Simulation summary

## Fe₃GaAl₂ [P4/mmm]
PET-OMat-S (machine-learned potential) results
K0: 166 GPa

## RbCrC₂O₆ [R3̄], Ge replacing C, 1 of 8 replaced
LDA results
remark: doubtful: it includes the strain energy of another functional's geometry
substitution energy E_sub: 0.77 eV